Computed values

r2SCAN meta-GGA run on IrNiTa (Cmcm, orthorhombic) finished: Ta 5d PDOS at EF (states/eV/Ta atom) = 0.48, Ni 3d PDOS at EF (states/eV/Ni atom) = 0.70, Ir 5d PDOS at EF (states/eV/Ir atom) = 0.22
r2SCAN meta-GGA run on CaAsN (P21/m) finished: ε1 at 633 nm = 6.6, imaginary part of the dielectric function at 633 nm = 11
r2SCAN meta-GGA run on Al2CoTi6 (P-62m, hexagonal) finished: G = 63.2 GPa, Young modulus = 162 GPa, ν = 0.28, density = 4.58 g/cm3, bulk modulus (K) = 123 GPa, AU = 0.08
r2SCAN meta-GGA run on SnZn3Rh4 (R-3m, rhombohedral) finished: Rh 4d PDOS at EF (states/eV/Rh atom) = 0.46, Zn 3d PDOS at EF (states/eV/Zn atom) = 0.012, Sn 5s PDOS at EF (states/eV/Sn atom) = 0.030, Sn 5p PDOS at EF (states/eV/Sn atom) = 0.14